DFT results

With DFT-r2SCAN, we obtain for Sr3YSn12 (P4/mmm, no. 123) a plasma energy ħω_p of 4.85 eV, a Fermi velocity vF (rms) of 7.71 ×10⁵ m/s, a ρλ of 17.8 ×10⁻¹⁶ Ω m², a plasma frequency along the direction where it is lowest of 4.72 eV, a maximum plasma energy ħω_p of 4.91 eV and a ρλ product along the best axis of 17.4 ×10⁻¹⁶ Ω m². With r2SCAN+rVV10, we obtain for K6TlBr8 (P-31m, no. 162) a DOS effective mass md* of the conduction band of 11 m0, an effective conduction band density of states (300 K) of 9.5e+20 per cm³, an E(next same-spin CB) − E(lowest CB) of 3.66 eV, a hole mass of 37 m0, a DOS effective mass m*_DOS (holes) of 14 m0 and a NV (300 K) of 1.3e+21 per cm³. With r2SCAN+U, we obtain for Ba2NbWO6 (Fm-3m) a volume per atom of 13.9 Å³/atom. With DFT-r2SCAN, we obtain for VCoIrAl (F-43m, no. 216) a calculated energy gap for the semiconducting spin direction of 0.52 eV. Calculations on BaIn2Te4 (P4/nbm, no. 125) with r2SCAN+rVV10 yield an energy spacing of the two uppermost valence bands of 0.00 eV. With r2SCAN+rVV10, we obtain for Sr2SiSe4 (Ama2, no. 40) a stiffness coefficient c11 of 56.6 GPa, a stiffness coefficient c12 of 18.6 GPa, a stiffness coefficient c13 of 31.9 GPa, a stiffness coefficient c22 of 52.1 GPa, a stiffness coefficient c23 of 19.3 GPa and a stiffness coefficient c33 of 73.1 GPa. With DFT-r2SCAN, we obtain for BaSrZn2Sn2 (P-3m1, no. 164) a bulk modulus B of 41 GPa. With r2SCAN+rVV10, we obtain for RbNaGa2Cl8 (R-3, no. 148) a Ga–Cl nearest-neighbor distance of 2.18 angstrom, a Na–Cl nearest-neighbor distance of 2.79 angstrom and a Rb–Cl nearest-neighbor distance of 3.54 angstrom. With DFT-r2SCAN, we obtain for ZrCuGeAs (P4/nmm, no. 129) a G of 65.1 GPa, an elastic modulus (E) of 167 GPa, a Poisson coefficient of 0.28, a mass density of 7.53 g/cc, a modulus of hydrostatic compression of 126 GPa and an elastic anisotropy index Aᵁ of 0.19. With r2SCAN+rVV10, we obtain for Ba2Au4InBi3 (P-4m2, no. 115) an interband contribution to ε2 at 0.5 eV of 50, an interband contribution to ε2 at 0.75 eV of 37, an interband contribution to ε2 at 1 eV of 27, an interband contribution to ε2 at 1.25 eV of 18, an interband contribution to ε2 at 1.5 eV of 19 and an interband contribution to ε2 at 2 eV of 19. Calculations on Cs2NbNiS4 (Fddd, no. 70) with r2SCAN+rVV10 yield a formation enthalpy of -1.26 eV/atom. Calculations on Ni2GaP (P21/c) with DFT-HSE06 yield a calculated band gap of 0.00 eV. Calculations on Na2CdPd2O6 (C2/m, no. 12) with r2SCAN shifted to the HSE06 gap yield a n(589 nm, E ⊥ ab) of 2.30, a refractive index for 589 nm light polarised parallel to the b-axis of 2.73 and an index of refraction along a at a wavelength of 589 nm of 2.76. With DFT-r2SCAN, we obtain for Sc3RuRh2 (P4/mmm, no. 123) a stiffness coefficient c11 of 259 GPa, a stiffness coefficient c12 of 100 GPa, a stiffness coefficient c13 of 93.1 GPa, a stiffness coefficient c33 of 268 GPa, a stiffness coefficient c44 of 55.7 GPa and a stiffness coefficient c66 of 54.4 GPa. With r2SCAN+rVV10, we obtain for KInZrCl6 (P-31c) a 3p orbital population per K atom (occupied states) of 6.0, an occupied K 3p band center relative to the valence band maximum of -12.56 eV, a 5s orbital population per In atom (occupied states) of 1.9, an occupied In 5s band center relative to the valence band maximum of -1.93 eV, a 5p orbital population per In atom (occupied states) of 0.7 and a 4d orbital population per Zr atom (occupied states) of 2.4. With DFT-HSE06, we obtain for Cs2Tl2CdF6 (C2/m) a calculated band gap of 4.93 eV.